Simulation summary

When one impact of a neutral 25 eV Kr atom on initially bare Si(100), with buckled dimers (p(2×2)), after adding 13.5 F per nm² (incident along the normal, aimed at a point 0.1 Å from the highest Si atom, on a line that passes 1.30 Å from F 0.8 Å above the top and 1.50 Å from F 0.6 Å above the top, slab at 0 K) is calculated with r2SCAN (remark: not checked against measurements; the slab is thin for this impact; one trajectory, not a mean), the net energy change of the relaxed slab plus any departed species at rest, relative to the pristine slab and the free projectile is 4.34 eV.